Simulation summary

Compound, Symmetry, Case, Functional, Result
FeZn₃O₄, "Amm2, No. 38", up-up-down magnetic order, DFT-LDA, magnetic moment per atom 0.17 μB per atom
Ti₄AlN₄, "I4/m, No. 87", -, RPA@r2SCAN, formation energy from the elements -1.42 eV atom⁻¹